orthorhombic CsLu2F8 (cesium lutetium fluoride) (Cmmm, orthorhombic); r2SCAN meta-GGA; magnetization M 0.00 Bohr magnetons per atom
Tl3CaPu2Te6 (C2/m); r2SCAN+rVV10; Tl 6s contribution to N(E_F) in states per eV per Tl atom 0.014; Tl 6p contribution to N(E_F) in states per eV per Tl atom 0.013; Ca 3d contribution to N(E_F) in states per eV per Ca atom 0.019; Pu 6d contribution to N(E_F) in states per eV per Pu atom 0.029; Pu 5f contribution to N(E_F) in states per eV per Pu atom 1.74; Te 5s contribution to N(E_F) in states per eV per Te atom 0.002
tetragonal ZrPd5Sn intermetallic (P4/mmm, tetragonal); r2SCAN meta-GGA; bare intraband plasma frequency ħω_p 2.83 eV; minimum unscreened plasma energy over polarizations 2.67 eV; lowest plasmon energy 9.61 eV; solar-weighted absorptance of an optically thick sample 41 %; visible light transmittance of a 10 nm film 12 %; spectral width of the hyperbolic regime 0.00 eV
tetragonal Pt6AlGe (platinum aluminum germanide) (I-42m, tetragonal); r2SCAN meta-GGA; Fermi-level density of states g(E_F) in the presence of SOC 0.56 per eV per atom
rhombohedral RbKI2 (rubidium potassium iodide) (R-3m, rhombohedral); r2SCAN+rVV10; mean atoms-in-molecules (AIM) charge on Rb 0.82 e; mean atoms-in-molecules (AIM) charge on K 0.83 e; mean atoms-in-molecules (AIM) charge on I -0.83 e
rhombohedral Ca6In5N (calcium indium nitride) (R-3c, rhombohedral); r2SCAN meta-GGA; Ca 3d contribution to N(E_F) in states per eV per Ca atom 0.39; In 5s contribution to N(E_F) in states per eV per In atom 0.022; In 5p contribution to N(E_F) in states per eV per In atom 0.55; N 2p contribution to N(E_F) in states per eV per N atom 0.050
monoclinic RbEuBeF6 (rubidium europium beryllium fluoride) (P21/m, monoclinic); r2SCAN meta-GGA; electron effective mass for density of states calculations 36 m₀; CB effective density of states at 300 K 5.4e+21 per cm³; spacing of the two lowest conduction bands in the spin channel of the CBM 3.73 eV; energy offset ΔE to the next same-spin valence band 0.01 eV
monoclinic Er(IO3)3 (P21/c, monoclinic); r2SCAN meta-GGA; electron effective mass for density of states calculations 2.4 m₀; CB effective density of states at 300 K 9.4e+19 per cm³; spacing of the two lowest CBs 0.00 eV; hole effective mass 9.4 m₀; effective hole mass for density of states calculations 8.0 m₀; N_V (300 K) 5.7e+20 per cm³